[GGA-PBEsol] InAl3O6 (R3): volume = 9.5 Å³ per atom
[GGA-PBE] Pb3C2Ge (No. 156), +4.5% [0001] uniaxial strain: volume = 24.3 Å³ per atom